HSE06 run on Si4O5N2 on Si(001), Si dangling bond (backed by three Si, a model of the Pb1 centre) with added Br near the interface, 1.1 Å into the Si from interface 2 (remark: one site in one model; the site was built around H, so may be tight; a lower structure may be missing; not checked against measurements) finished: binding energy (positive if bound) relative to a free Br atom (charge 0 before and after) = 1.46 eV, binding energy (positive if bound) relative to a free Br atom (Fermi level at the VBM of Si) = 1.33 eV, binding energy (positive if bound) relative to a free Br atom (Fermi level at mid-gap of Si) = 1.46 eV, binding energy (positive if bound) relative to a free Br atom (Fermi level at the CBM of Si) = 1.46 eV
HISS run on As dangling bond (backed by one Al, one Ga and one In) with added Br near the interface of Al2O3 on As-terminated In0.5Ga0.5As(001), 0.8 Å inside In0.5Ga0.5As from interface 2, where its bottom As-terminated (001) surface meets Al2O3 (remark: one site in one model; the carrier is trapped on other atoms nearby; the site was built around H, so may be tight; a lower structure may be missing; the passivant also bonds to other atoms; a nearby site is lower; a lower state of another sort isn't counted; not checked against measurements) finished: binding energy (positive if bound) relative to a free Br atom (charge 0 before and after) = 1.72 eV